| Compound | Case | Functional | Remark | Stable charge q between the valence and conduction band edges of a-Si3N4 [e] |
|---|---|---|---|---|
| a regular O atom (as a self-trapping site) near the interface of SiO2 on Si3N4 | 2.5 Å into the amorphous SiO2 from interface 1, at a site bonded to 2 Si | TASK | one site in one model; shallow levels aren't counted | 0.00 |